First-principles data

Task: estimate the TM result for 3R-calcium digermanide.
Answer: average volume per atom 23.2 Å3/atom